{"formula": "Nb2AgF12", "sg": "P-1", "xc": "r2SCAN-L", "density of states within about 0.4 eV of the Fermi energy [states/eV per atom]": 0.199}
{"formula": "Zr2TiSn2Se10", "sg": "P3m1", "case": "Sb_{Sn} (site 1 of 2), 1 in 6", "xc": "MS1", "remark": "doubtful: it includes the strain energy of another functional's geometry", "ΔE_sub [eV]": 0.78}
{"formula": "MgWRh2", "sg": "P4/mmm", "case": "(110) surface plane, 8.1 Å film", "xc": "MS-PBEl", "remark": "doubtful: it includes the strain energy of another functional's geometry", "surface energy γ [J m⁻²]": 2.15}
{"formula": "MgAlGaO4", "sg": "Imma", "xc": "HSE06", "calculated electronic band gap [eV]": 5.81}
{"formula": "HfTiBr6", "sg": "P-31m", "case": "Vac_{Br} (q = 0), 24-atom cell", "xc": "HSEsol", "net spin magnetization integrated over the cell [μ_B]": 3, "largest local spin magnetic moment μ_spin [μ_B]": 1.360}
{"formula": "La2Rh3AuGa4", "sg": "P-4m2", "case": "O_{i} (q = 0), 30-atom cell", "xc": "r²SCAN", "largest displacement of a host atom [Å]": 0.202}
{"formula": "α-BaHfP2O8", "case": "Ge_{P}, 1 in 6", "xc": "PBEsol", "ΔE_sub [eV]": 5.23}
{"formula": "Cr4GeC2As", "sg": "P-6m2", "xc": "PBEsol", "largest local spin magnetic moment μ_spin [μ_B]": 0.448, "spin polarisation near the Fermi level [%]": 7.95}